Compound & Symmetry & Case & Method & Remark & Result \\
\hline
U₂Co₂Al & P4/mbm, tetragonal & (100) face, 10.5-Å-thick slab & DFT-PBEsol & - & surface energy 2.37 J/m2 \\
Sc₃FeIn₃Ge₂ & P31m, trigonal & - & DFT (r2SCAN) & - & lattice constant a 7.061 Å; lattice constant c 4.042 Å \\
Sc₇Hf₂ & P3̄1m, trigonal & - & PET-OMAD-S (machine-learned potential) & - & bulk modulus 58 GPa \\
PtAgCu2 & P4/mmm & (110) surface, 7.9 Å film & HISS & doubtful & work function 4.64 eV \\